Relaxed structures from a DFT study of the reaction C2H2(g) → C2H2* (addition to dangling bonds; one C atom bonds to each site) at two top atoms that face each other across a trough (bare C and bare C) on otherwise H-covered diamond(110)

They can include metastable forms and reference structures, such as a clean host or a free molecule. Learned potentials proposed many of the starting structures, and made any amorphous part.

A slab (C96H46), relaxed in r2SCAN+rVV10 with the first 48 atoms held:
142
Lattice="10.0618 0 0 0 10.6722 0 0 0 17.5" pbc="T T F"
H 0 0.266 6
H 2.515 0.266 6
H 5.031 0.266 6
H 7.546 0.266 6
H 1.258 2.402 6
H 3.773 2.402 6
H 6.289 2.402 6
H 8.804 2.402 6
H 0 3.823 6
H 2.515 3.823 6
H 5.031 3.823 6
H 7.546 3.823 6
H 1.258 5.96 6
H 3.773 5.96 6
H 6.289 5.96 6
H 8.804 5.96 6
H 0 7.381 6
H 2.515 7.381 6
H 5.031 7.381 6
H 7.546 7.381 6
H 1.258 9.517 6
H 3.773 9.517 6
H 6.289 9.517 6
H 8.804 9.517 6
C 0 0.889 6.882
C 2.515 0.889 6.882
C 5.031 0.889 6.882
C 7.546 0.889 6.882
C 1.258 1.779 6.882
C 3.773 1.779 6.882
C 6.289 1.779 6.882
C 8.804 1.779 6.882
C 0 4.447 6.882
C 2.515 4.447 6.882
C 5.031 4.447 6.882
C 7.546 4.447 6.882
C 1.258 5.336 6.882
C 3.773 5.336 6.882
C 6.289 5.336 6.882
C 8.804 5.336 6.882
C 0 8.004 6.882
C 2.515 8.004 6.882
C 5.031 8.004 6.882
C 7.546 8.004 6.882
C 1.258 8.893 6.882
C 3.773 8.893 6.882
C 6.289 8.893 6.882
C 8.804 8.893 6.882
C 0 -0.001 8.128
C 2.516 -0.001 8.127
C 5.031 -0.001 8.127
C 1.258 2.669 8.126
C 3.773 2.67 8.126
C 6.289 2.67 8.126
C 8.804 2.669 8.126
C 0 3.556 8.126
C 2.514 3.556 8.124
C 5.032 3.554 8.113
C 7.547 3.556 8.126
C 1.257 6.227 8.126
C 3.772 6.229 8.114
C 6.29 6.227 8.124
C 8.804 6.227 8.126
C 0 7.114 8.126
C 2.515 7.113 8.126
C 5.031 7.113 8.126
C 7.546 7.114 8.126
C 1.259 9.784 8.127
C 3.773 9.784 8.127
C 6.288 9.784 8.127
C 8.804 9.784 8.128
C 7.546 10.671 8.127
C 0.001 0.894 9.391
C 2.516 0.895 9.392
C 5.031 0.896 9.393
C 7.546 0.894 9.391
C 1.26 1.78 9.392
C 3.773 1.778 9.389
C 6.288 1.777 9.389
C 8.804 1.777 9.389
C 0 4.449 9.386
C 2.514 4.448 9.381
C 5.031 4.457 9.378
C 7.547 4.45 9.385
C 1.257 5.333 9.385
C 3.773 5.326 9.378
C 6.29 5.335 9.381
C 8.804 5.334 9.386
C 0 8.006 9.389
C 2.516 8.006 9.389
C 5.031 8.005 9.389
C 7.545 8.003 9.392
C 1.258 8.889 9.391
C 3.773 8.887 9.393
C 6.288 8.888 9.392
C 8.803 8.889 9.391
C 5.027 3.519 10.534
C 3.777 6.264 10.534
C 1.262 2.695 10.624
C 3.781 2.718 10.636
C 6.278 2.715 10.635
C 8.803 2.688 10.619
C -0.001 3.541 10.62
C 7.549 3.549 10.621
C 2.517 3.558 10.621
C 1.256 6.234 10.621
C 6.287 6.225 10.621
C 8.805 6.242 10.62
C 0.002 7.095 10.619
C 2.526 7.068 10.635
C 5.023 7.065 10.636
C 7.542 7.088 10.624
C 1.259 9.801 10.622
C 3.773 9.801 10.622
C 6.287 9.8 10.621
C 8.804 9.801 10.622
C 0 10.654 10.622
C 2.517 10.655 10.622
C 5.031 10.654 10.621
C 7.545 10.654 10.622
H 0.001 0.579 11.537
H 2.519 0.581 11.536
H 5.03 0.579 11.537
H 7.543 0.581 11.537
H 1.264 2.099 11.541
H 8.802 2.092 11.535
H 7.56 4.15 11.532
H 10.057 4.139 11.534
H 2.54 4.186 11.517
H 1.244 5.633 11.532
H 6.264 5.596 11.517
H 8.809 5.644 11.534
H 0.002 7.691 11.535
H 2.547 7.666 11.55
H 7.54 7.684 11.541
H 1.262 9.202 11.537
H 3.774 9.204 11.537
H 6.285 9.202 11.536
H 8.803 9.204 11.537
H 3.799 2.122 11.551
H 6.257 2.117 11.55
H 5.005 7.661 11.551

A slab (C96H46), relaxed in r2SCAN+rVV10 with the first 48 atoms held:
142
Lattice="10.0618 0 0 0 10.6722 0 0 0 22.5" pbc="T T F"
H 0 0.266 6
H 2.515 0.266 6
H 5.031 0.266 6
H 7.546 0.266 6
H 1.258 2.402 6
H 3.773 2.402 6
H 6.289 2.402 6
H 8.804 2.402 6
H 0 3.823 6
H 2.515 3.823 6
H 5.031 3.823 6
H 7.546 3.823 6
H 1.258 5.96 6
H 3.773 5.96 6
H 6.289 5.96 6
H 8.804 5.96 6
H 0 7.381 6
H 2.515 7.381 6
H 5.031 7.381 6
H 7.546 7.381 6
H 1.258 9.517 6
H 3.773 9.517 6
H 6.289 9.517 6
H 8.804 9.517 6
C 0 0.889 6.882
C 2.515 0.889 6.882
C 5.031 0.889 6.882
C 7.546 0.889 6.882
C 1.258 1.779 6.882
C 3.773 1.779 6.882
C 6.289 1.779 6.882
C 8.804 1.779 6.882
C 0 4.447 6.882
C 2.515 4.447 6.882
C 5.031 4.447 6.882
C 7.546 4.447 6.882
C 1.258 5.336 6.882
C 3.773 5.336 6.882
C 6.289 5.336 6.882
C 8.804 5.336 6.882
C 0 8.004 6.882
C 2.515 8.004 6.882
C 5.031 8.004 6.882
C 7.546 8.004 6.882
C 1.258 8.893 6.882
C 3.773 8.893 6.882
C 6.289 8.893 6.882
C 8.804 8.893 6.882
C 0 -0.001 8.128
C 2.516 -0.001 8.127
C 5.031 -0.001 8.127
C 1.258 2.669 8.126
C 3.773 2.67 8.126
C 6.289 2.67 8.126
C 8.804 2.669 8.126
C 0 3.556 8.126
C 2.514 3.556 8.124
C 5.032 3.553 8.113
C 7.547 3.556 8.126
C 1.257 6.227 8.125
C 3.772 6.229 8.113
C 6.29 6.227 8.124
C 8.804 6.227 8.126
C 0 7.114 8.126
C 2.515 7.113 8.126
C 5.031 7.113 8.126
C 7.546 7.114 8.126
C 1.259 9.784 8.127
C 3.773 9.784 8.127
C 6.288 9.784 8.127
C 8.804 9.784 8.128
C 7.546 10.671 8.127
C 0.001 0.894 9.391
C 2.516 0.895 9.392
C 5.031 0.896 9.392
C 7.546 0.894 9.391
C 1.26 1.78 9.392
C 3.773 1.778 9.389
C 6.288 1.777 9.389
C 8.804 1.777 9.389
C 0 4.449 9.386
C 2.514 4.448 9.381
C 5.032 4.457 9.379
C 7.547 4.45 9.385
C 1.257 5.333 9.385
C 3.773 5.326 9.378
C 6.29 5.335 9.381
C 8.804 5.334 9.386
C 0 8.006 9.389
C 2.516 8.006 9.388
C 5.031 8.005 9.389
C 7.545 8.003 9.392
C 1.258 8.889 9.391
C 3.773 8.887 9.393
C 6.288 8.888 9.392
C 8.803 8.889 9.391
C 5.027 3.519 10.535
C 3.777 6.264 10.534
C 1.262 2.695 10.624
C 3.781 2.718 10.636
C 6.278 2.715 10.635
C 8.802 2.688 10.619
C -0.001 3.541 10.62
C 7.549 3.549 10.621
C 2.517 3.558 10.621
C 1.255 6.234 10.621
C 6.287 6.225 10.621
C 8.805 6.242 10.62
C 0.002 7.095 10.619
C 2.526 7.068 10.635
C 5.023 7.065 10.636
C 7.542 7.088 10.624
C 1.259 9.801 10.622
C 3.773 9.801 10.621
C 6.287 9.8 10.621
C 8.804 9.801 10.622
C 0 10.654 10.622
C 2.517 10.655 10.621
C 5.031 10.654 10.621
C 7.545 10.654 10.622
H 0.001 0.579 11.537
H 2.519 0.581 11.536
H 5.03 0.579 11.537
H 7.543 0.581 11.536
H 1.264 2.099 11.541
H 8.802 2.092 11.535
H 7.56 4.149 11.532
H 10.057 4.139 11.534
H 2.539 4.186 11.517
H 1.244 5.633 11.532
H 6.265 5.596 11.517
H 8.809 5.644 11.534
H 0.002 7.691 11.535
H 2.547 7.666 11.55
H 7.54 7.684 11.541
H 1.261 9.202 11.537
H 3.774 9.204 11.537
H 6.286 9.202 11.536
H 8.803 9.204 11.537
H 3.799 2.122 11.552
H 6.258 2.118 11.55
H 5.005 7.662 11.551

A slab (C98H48), relaxed in r2SCAN+rVV10 with the first 48 atoms held:
146
Lattice="10.0618 0 0 0 10.6722 0 0 0 22.5" pbc="T T F"
H 0 0.266 6
H 2.515 0.266 6
H 5.031 0.266 6
H 7.546 0.266 6
H 1.258 2.402 6
H 3.773 2.402 6
H 6.289 2.402 6
H 8.804 2.402 6
H 0 3.823 6
H 2.515 3.823 6
H 5.031 3.823 6
H 7.546 3.823 6
H 1.258 5.96 6
H 3.773 5.96 6
H 6.289 5.96 6
H 8.804 5.96 6
H 0 7.381 6
H 2.515 7.381 6
H 5.031 7.381 6
H 7.546 7.381 6
H 1.258 9.517 6
H 3.773 9.517 6
H 6.289 9.517 6
H 8.804 9.517 6
C 0 0.889 6.882
C 2.515 0.889 6.882
C 5.031 0.889 6.882
C 7.546 0.889 6.882
C 1.258 1.779 6.882
C 3.773 1.779 6.882
C 6.289 1.779 6.882
C 8.804 1.779 6.882
C 0 4.447 6.882
C 2.515 4.447 6.882
C 5.031 4.447 6.882
C 7.546 4.447 6.882
C 1.258 5.336 6.882
C 3.773 5.336 6.882
C 6.289 5.336 6.882
C 8.804 5.336 6.882
C 0 8.004 6.882
C 2.515 8.004 6.882
C 5.031 8.004 6.882
C 7.546 8.004 6.882
C 1.258 8.893 6.882
C 3.773 8.893 6.882
C 6.289 8.893 6.882
C 8.804 8.893 6.882
C 0 -0.001 8.128
C 2.516 -0.001 8.127
C 5.031 -0.001 8.128
C 7.546 -0.001 8.127
C 1.258 2.669 8.126
C 3.773 2.67 8.126
C 6.289 2.67 8.126
C 8.804 2.669 8.126
C 0 3.556 8.126
C 2.514 3.556 8.124
C 5.032 3.553 8.112
C 7.547 3.556 8.126
C 1.257 6.227 8.126
C 3.772 6.23 8.114
C 6.29 6.227 8.124
C 8.804 6.227 8.126
C 0 7.114 8.126
C 2.515 7.113 8.126
C 5.031 7.113 8.127
C 7.546 7.114 8.126
C 1.259 9.784 8.127
C 3.773 9.784 8.128
C 6.288 9.784 8.127
C 8.804 9.784 8.128
C 0.001 0.894 9.391
C 2.516 0.895 9.392
C 5.031 0.896 9.393
C 7.546 0.894 9.391
C 1.259 1.779 9.391
C 3.773 1.777 9.389
C 6.288 1.777 9.389
C 8.804 1.777 9.39
C -0.001 4.449 9.386
C 2.514 4.448 9.381
C 5.032 4.458 9.376
C 7.547 4.45 9.385
C 1.257 5.333 9.385
C 3.773 5.326 9.378
C 6.29 5.335 9.38
C 8.804 5.334 9.386
C 0 8.006 9.389
C 2.516 8.006 9.389
C 5.031 8.005 9.389
C 7.545 8.004 9.391
C 1.258 8.889 9.392
C 3.774 8.887 9.393
C 6.288 8.888 9.392
C 8.803 8.89 9.391
C 5.027 3.519 10.528
C 3.778 6.261 10.537
C 1.262 2.694 10.624
C 3.781 2.718 10.636
C 6.277 2.716 10.635
C 8.801 2.688 10.62
C 7.547 3.55 10.622
C 10.061 3.541 10.62
C 2.517 3.557 10.62
C 1.255 6.234 10.622
C 6.289 6.224 10.62
C 8.805 6.242 10.62
C 0.002 7.095 10.619
C 2.526 7.067 10.637
C 5.025 7.064 10.637
C 7.542 7.089 10.623
C 1.259 9.801 10.622
C 3.774 9.801 10.622
C 6.287 9.8 10.622
C 8.803 9.801 10.622
C 0 10.654 10.622
C 2.517 10.656 10.622
C 5.031 10.655 10.622
C 7.545 10.655 10.622
H 0.001 0.579 11.537
H 2.52 0.582 11.536
H 5.031 0.581 11.537
H 7.542 0.582 11.536
H 1.265 2.099 11.54
H 8.8 2.093 11.536
H 7.556 4.147 11.535
H 10.056 4.139 11.534
H 2.531 4.185 11.517
H 1.242 5.633 11.532
H 6.278 5.596 11.515
H 8.807 5.644 11.534
H 0.002 7.691 11.535
H 7.54 7.683 11.54
H 1.261 9.203 11.537
H 3.774 9.204 11.538
H 6.286 9.202 11.537
H 8.803 9.204 11.537
H 3.804 2.127 11.555
H 6.252 2.126 11.555
H 2.546 7.666 11.551
H 5.008 7.661 11.553
H 4.447 4.816 12.879
C 4.995 4.277 13.621
C 5.642 3.644 14.409
H 6.211 3.089 15.115

A slab (C98H48), relaxed in r2SCAN+rVV10 with the first 48 atoms held:
146
Lattice="10.0618 0 0 0 10.6722 0 0 0 22.5" pbc="T T F"
H 0 0.266 6
H 2.515 0.266 6
H 5.031 0.266 6
H 7.546 0.266 6
H 1.258 2.402 6
H 3.773 2.402 6
H 6.289 2.402 6
H 8.804 2.402 6
H 0 3.823 6
H 2.515 3.823 6
H 5.031 3.823 6
H 7.546 3.823 6
H 1.258 5.96 6
H 3.773 5.96 6
H 6.289 5.96 6
H 8.804 5.96 6
H 0 7.381 6
H 2.515 7.381 6
H 5.031 7.381 6
H 7.546 7.381 6
H 1.258 9.517 6
H 3.773 9.517 6
H 6.289 9.517 6
H 8.804 9.517 6
C 0 0.889 6.882
C 2.515 0.889 6.882
C 5.031 0.889 6.882
C 7.546 0.889 6.882
C 1.258 1.779 6.882
C 3.773 1.779 6.882
C 6.289 1.779 6.882
C 8.804 1.779 6.882
C 0 4.447 6.882
C 2.515 4.447 6.882
C 5.031 4.447 6.882
C 7.546 4.447 6.882
C 1.258 5.336 6.882
C 3.773 5.336 6.882
C 6.289 5.336 6.882
C 8.804 5.336 6.882
C 0 8.004 6.882
C 2.515 8.004 6.882
C 5.031 8.004 6.882
C 7.546 8.004 6.882
C 1.258 8.893 6.882
C 3.773 8.893 6.882
C 6.289 8.893 6.882
C 8.804 8.893 6.882
C 0 -0.001 8.128
C 2.516 -0.001 8.127
C 5.031 -0.001 8.128
C 7.546 -0.001 8.127
C 1.258 2.669 8.126
C 3.773 2.67 8.126
C 6.289 2.669 8.126
C 8.804 2.669 8.126
C 0 3.556 8.126
C 2.514 3.556 8.124
C 5.033 3.553 8.112
C 7.547 3.556 8.126
C 1.257 6.227 8.126
C 3.772 6.23 8.113
C 6.29 6.227 8.124
C 8.804 6.227 8.126
C 0 7.114 8.126
C 2.515 7.113 8.126
C 5.031 7.113 8.127
C 7.546 7.114 8.126
C 1.259 9.784 8.127
C 3.773 9.784 8.128
C 6.288 9.784 8.127
C 8.804 9.784 8.128
C 0.001 0.894 9.391
C 2.516 0.895 9.392
C 5.031 0.896 9.393
C 7.546 0.894 9.391
C 1.259 1.779 9.392
C 3.773 1.777 9.388
C 6.288 1.777 9.388
C 8.804 1.777 9.39
C -0.001 4.449 9.387
C 2.515 4.448 9.381
C 7.547 4.45 9.385
C 5.032 4.458 9.376
C 1.257 5.333 9.385
C 3.773 5.326 9.378
C 6.29 5.335 9.38
C 8.804 5.334 9.386
C 0 8.006 9.389
C 2.517 8.006 9.389
C 5.031 8.005 9.389
C 7.545 8.004 9.392
C 1.258 8.889 9.392
C 3.774 8.887 9.393
C 6.288 8.888 9.392
C 8.803 8.89 9.391
C 5.027 3.518 10.528
C 3.778 6.261 10.537
C 1.262 2.694 10.624
C 3.781 2.718 10.635
C 6.277 2.715 10.635
C 8.801 2.688 10.62
C 7.547 3.549 10.622
C 10.06 3.541 10.62
C 2.517 3.557 10.62
C 1.256 6.234 10.622
C 6.289 6.225 10.62
C 8.805 6.241 10.62
C 0.002 7.095 10.619
C 2.527 7.067 10.637
C 5.024 7.064 10.637
C 7.542 7.088 10.624
C 1.259 9.801 10.622
C 3.774 9.801 10.622
C 6.287 9.8 10.622
C 8.803 9.802 10.622
C 0 10.654 10.622
C 2.517 10.656 10.622
C 5.031 10.655 10.622
C 7.545 10.655 10.622
H 0.001 0.58 11.537
H 2.52 0.582 11.537
H 5.031 0.581 11.538
H 7.541 0.583 11.536
H 1.264 2.099 11.541
H 8.799 2.093 11.536
H 7.555 4.146 11.535
H 10.056 4.139 11.534
H 2.533 4.185 11.517
H 1.243 5.633 11.532
H 6.277 5.596 11.516
H 8.807 5.643 11.534
H 0.002 7.691 11.535
H 7.54 7.683 11.54
H 1.262 9.203 11.537
H 3.774 9.205 11.538
H 6.286 9.203 11.537
H 8.803 9.204 11.537
H 3.804 2.125 11.553
H 6.253 2.125 11.553
H 2.547 7.665 11.551
H 5.007 7.661 11.553
H 4.619 4.557 12.923
C 5.15 4.009 13.672
C 5.781 3.36 14.46
H 6.333 2.792 15.168
